crystal & space group & system & functional & remark & ⁹¹Zr isotropic hyperfine coupling constant [MHz] \\
\hline
monoclinic ZrO2 & P21/c & Cd on Zr's site, charge -1, spin 1/2, about C1 symmetry, nucleus: Zr with 7 O at 2.06 to 2.29 Å, 2.15 Å from the atom with the most spin & PBEsol on HSE06 geometries & this charge is never the stable one; the isotropic part is numerically unsure by about 3 MHz; the isotropic part lacks core polarization & 8.36 \\